Simulation summary

We ran DFT (r2SCAN) on MgIn2P12N22 [Pm] and found that its net spin moment is 0.00 Bohr magnetons per atom. We ran r2SCAN+rVV10 on rock-salt terbium antimonide (remark: 4f moments left out) and found that its net spin moment is 0.00 Bohr magnetons per atom. When Pt2Au4Zn [I4/mmm] is calculated with DFT (r2SCAN), the net spin moment is 0.00 Bohr magnetons per atom. When Ba3Bi2 [Pnma] is calculated with r2SCAN+rVV10, the net spin moment is 0.00 Bohr magnetons per atom. When GaAsSe4 [I-4] is calculated with r2SCAN+rVV10, the net spin moment is 0.00 Bohr magnetons per atom. We ran revTPSS on Ho2Sc3Se2S4 [C2/m] (remark: 4f moments left out) and found that its net spin moment is 0.00 Bohr magnetons per atom. When ordered Mg0.5Zn0.5Cl2 [I4_1cd] is calculated with DFT (r2SCAN), the net spin moment is 0.00 Bohr magnetons per atom. When Cu3GaAl2O6 [P-3m1] is calculated with DFT (r2SCAN), the net spin moment is 0.00 Bohr magnetons per atom. When Be2SiS4 [I-42m] is calculated with r2SCAN+rVV10, the net spin moment is 0.00 Bohr magnetons per atom. We ran DFT (r2SCAN) on Nb3W [Immm] and found that its net spin moment is 0.00 Bohr magnetons per atom. We ran DFT (r2SCAN) on K5Sr2O2 [P4/mmm] and found that its net spin moment is 0.00 Bohr magnetons per atom. We ran r2SCAN+rVV10 on KTlMoO4 [C2/m] and found that its net spin moment is 0.00 Bohr magnetons per atom. We ran hybrid DFT (HSE06) on SrRu2H6 [Fd-3m] and found that its net spin moment is 0.00 Bohr magnetons per atom. When Au4Be3 [P4/mmm] is calculated with DFT (r2SCAN), the net spin moment is 0.00 Bohr magnetons per atom. When ZnBe3Te4 [I-42m] is calculated with r2SCAN+rVV10, the net spin moment is 0.00 Bohr magnetons per atom. We ran DFT (PBEsol) on Nd2TiO5 [P2_1/c] (remark: 4f moments left out) and found that its net spin moment is 0.00 Bohr magnetons per atom.